Simulation summary

r2SCAN predicts that YRhSn (P-62m) has a magnetic moment per atom of 0.00 μB per atom.
PBEsol predicts that SrCoRuAs₂ (I4̄m2) has a room-temperature resistivity of 39.7 μΩ·cm.
Boltzmann equation in PET-MAD, on a structure that the potential relaxed and DFT didn't predicts that silver orthoborate (R3̄c) (temperature: 300) has an average κL at 300 K (MLIP, BTE) of 1.73 W/m-K, a lattice thermal conductivity (LTC) along the highest-LTC direction, MLFF-based BTE, 300 K of 2.00 W/m-K, a smallest eigenvalue of κ_lat (ML potential, phonon BTE, T = 300 K) of 1.20 W/m-K, a max-to-min anisotropy ratio of the phonon thermal conductivity at 300 K from BTE calculations with a machine-learned force field of 1.66, an average isotopically pure lattice thermal conductivity at 300 K (BTE, machine-learning potential) of 1.77 W/m-K and an average phonon linewidth-to-frequency ratio at 300 K from the Boltzmann transport equation with a machine-learned interatomic potential of 7.9 %.
HSE06 predicts that CaSnP2Se6 (P-1) has a calculated band-gap energy of 2.20 eV.
r2SCAN gives NbRh₂B₂ (Cc) a mass density of 9.41 g/cm3, a formation energy with respect to competing phases of -8 meV/atom, an atomization energy per atom of 6.55 eV per atom and a DOS at the Fermi level of 0.36 per eV per atom.
r2SCAN+rVV10 gives ordered GeTe₀.₅Se₀.₅ (Cm) a formation enthalpy of -0.10 eV per atom.
r2SCAN predicts that ordered Ba₀.₅Sr₀.₅TiO₃ (Cm) has a formation enthalpy of -3.43 eV per atom.
r2SCAN gives PbSO4 (Cmcm) a magnetic moment per atom of 0.00 μB per atom.